We ran r2SCAN on Mo5 Ta2 V1 (#139) and found that its theoretical electronic band gap is 0.0 eV. We ran TM on Au1 Lu2 Mg3 Pd2 Y1 (#38) and found that its average DOS within approximately ±0.2 eV of the Fermi level is 0.772 states/eV per atom. We ran GW (G0W0@PBE) on Mg2GeTe4 (I-42m) and found that its theoretical electronic band gap is 2.0 eV. When Ta15Ru (Pm-3m) (at 10 GPa) is calculated with PBEsol, the volume per atom is 17 Å³/atom.